Compound; Space group; Theory; Volume [Å³/atom]
ZrPdGe; Pnma, #62; DFT-r2SCAN; 17.1
Ta₅Mo; P4/mmm, #123; r2SCAN+rVV10; 17.4
RaCa2Pt; Cmcm; r2SCAN+rVV10; 35.4
Y₃C₂; P-3m1, #164; rev-vdW-DF2; 20.5
Na5YO4; Pbca; DFT-r2SCAN; 15.7
Be₈CoAl₈Si₇N₂₄; P1, #1; DFT-r2SCAN; 9.1
tristrontium aluminate; I4/mmm, #139; DFT-r2SCAN; 12.9
MgTeO₄; P2/c, #13; r2SCAN+rVV10; 10.9
PdCu2Zn5; I4/mmm; DFT-r2SCAN; 13.2
Th₃AsTe₃; P2₁/m, #11; r2SCAN+rVV10; 33.2
Cu2BeGeTe4; I-42m; HSE06+D3; 24.4
Ta₂CoAl₃; R-3m, #166; DFT-r2SCAN; 14.6